At the scalar-relativistic r2SCAN level, a single gas-phase pair of neutral Li and Fe atoms (lowest-lying state found, central collision (b = 0), energy in the centre-of-mass frame) (remark: not checked against measurements) shows a minimum approach distance at an energy of 1 eV of 1.534 Å, a minimum approach distance at an energy of 3 eV of 1.337 Å, a minimum approach distance at an energy of 10 eV of 1.066 Å, a minimum approach distance at an energy of 30 eV of 0.838 Å, a minimum approach distance at an energy of 100 eV of 0.609 Å and a minimum approach distance at an energy of 300 eV of 0.4163 Å. According to r2SCAN+rVV10, P42/nmc tetragonal Hf0.5Zr0.5O2 containing 12.5% gallium and 12.5% niobium on the metal sites (0 GPa, Hf12Zr12Ga4Nb4O64 quasirandom supercell, single configuration) (remark: the tetragonal cell is distorted, and is tetragonal only on average) has a Bader charge of Ga (average) of 2.01 e, a Bader charge of Hf (average) of 2.73 e, a Bader charge of Zr (average) of 2.69 e, a Bader charge of Nb (average) of 2.87 e and a Bader charge of O (average) of -1.32 e. According to PBE0-D3(BJ) on r2SCAN+rVV10 geometries, the reaction Si-Si + H2O → Si-OH + H-Si of one molecule with one Si-Si bond in silicon-rich a-SiN:H ([H] = 13 at.%, cell composition Si52N56H16) (avg. over 3 typical bond sites) (remark: barely checked against measurements; the glass is a bond-switching model; probably about 0.2 eV too low, to judge by coupled cluster on molecules; many such bonds gave no path; at some sites the attacked bond doesn't fully break) has a relative TS energy ΔE_TS (w.r.t. the gas-phase reactant and guest-free glass) of 1.65 eV and a reaction barrier measured from the molecule's most stable state beside the bond of 1.62 eV. According to LAK on r2SCAN geometries, a Zn atom (bonded to 4 O; 2.82 Å from the defect) at interstitial H (charge -1; as a hydroxyl; nearest metals Zn at 2.5 Å, Zn at 2.7 Å, Zn at 2.8 Å, Ga at 2.9 Å and Ga at 3.0 Å) in amorphous gallium-zinc oxide (1:2 Ga:Zn) (remark: such values missed their lab check; a learned potential made the glass; it may ionize in a larger cell; metals trap two of the electrons, and in HSE06 such forms are almost never as stable as charge +1) has a ⁶⁷Zn quadrupole coupling C_Q (eQV_zz/h) of -26.0 MHz. At the HSE level, a near-interfacial (V_O + NH) defect in a-SiO2/a-InGaZnO4 heterostructure model 2 (in the amorphous InGaZnO4, 1.2 Å away from interface 1) (remark: one site in one model; shallow levels aren't counted) shows a q(E_F = E_VBM), a-InGaZnO4 of 1 e and a stable charge state with the Fermi level at the conduction band minimum of a-InGaZnO4 of 0.00 e. According to DD-PBE0, N-doped amorphous In-Ga-O (one N_O, In:Ga = 3:1) (average over sites) (remark: a learned potential made the glass; not checked against measurements, and a related check on crystals missed) has a (+/−) thermodynamic transition level below the conduction band edge of 0.79 eV and a (+/−) thermodynamic transition level above the valence band edge of 2.22 eV. According to HSE06 on r2SCAN+rVV10 geometries, a free-standing (100) film of 3 cation layers cut from tetragonal (P42/nmc) Hf0.5Zr0.5O2 (indexed on a 3.6 × 3.6 × 5.2 Å cell, Hf and Zr in alternate planes, bare) (remark: not checked against measurements; the film left that phase as it relaxed, and what it became depends on the search; the k-mesh can miss a band edge) has a depth of the valence band maximum below the higher of the two surface vacuum levels of 7.76 eV, an E_vac − E_VBM at the surface with the lower E_vac of 7.65 eV, an electron affinity (E_vac − E_C), higher-E_vac face of 2.64 eV, an E_vac − E_CBM on the side where the vacuum level is lower of 2.54 eV and a calculated VBM–CBM gap (counting any surface states) of 5.11 eV. At the rev-vdW-DF2 level, atomic hydrogen adsorbed on ruthenium (10-15) with C2H5 preadsorbed at 5.9 per nm² (in-plane cell area 1.35 nm²) (remark: this method missed its lab check on clean surfaces; the layer rearranges into a lower form than its reference; the search may have missed a lower arrangement of the layer) shows a formation energy E_f with respect to gaseous H2 of -0.60 eV and a change in E_ads with respect to the pristine surface (positive = less strongly bound) of 0.04 eV. According to r2SCAN+rVV10, tetragonal (P42/nmc) Hf0.5Zr0.5O2 with Al on 6.25% of the cation sites and compensating vacancies on 1.56% of the O sites (clamped to the polar phase's (001) plane at -3% biaxial strain, in its own lowest orientation, one quasi-random Hf15Zr15Al2O63 cell) (remark: the tetragonal cell is distorted, and is tetragonal only on average) has an average volume per cation of 32.48 Å^3 and a mean in-plane stress (tensile positive) of -9.0 GPa. According to HSE, a Cu interstitial (Cu_i) in zinc-blende SiGe (an ordered alloy, charge 0, spin 1/2, about Td symmetry, nucleus: Ge with 4 Si at 2.40 to 2.41 Å, 4.86 Å from the atom with the most spin, mean of 4 alike) (remark: probably depends on the cell's size; the isotropic part lacks core polarization) has an isotropic hyperfine coupling A_iso of the ⁷³Ge nucleus of -33.5 MHz and a ⁷³Ge axial hyperfine parameter b (defined by A∥ = a + 2b) of -0.84 MHz. According to RPBE, Cl at the Σ19 (331)[1-10] symmetric tilt grain boundary in fcc Cu (one solute atom per 1.11 nm²) (remark: only its sign in r2SCAN was checked against measurements) has an effect of solute on work of separation, per solute atom, Rice-Wang (positive = cohesion-enhancing, negative = embrittling), ground-state solute site on either fracture surface of -2.89 eV. At the r²SCAN level, an O atom (bonded to 2 In and 2 Zn; 2.54 Å from the defect) at an O vacancy holding one H (charge +1; as H on metal; the missing O was bonded to 4 In; nearest metals In at 2.1 Å, In at 2.2 Å, In at 2.2 Å, In at 2.4 Å and Zn at 3.5 Å) in amorphous indium-zinc oxide (1:1 In:Zn) (remark: not checked against measurements; a learned potential made the glass; without the cell's charged background, about 0.2 eV higher per unit of positive charge; with the core hole its sign may differ) shows an initial-state O 1s core-level binding energy shift relative to the O average in the defect-free film of 0.38 eV and an initial-state O 1s core-level binding energy shift relative to the same atom in the defect-free structure of 0.26 eV.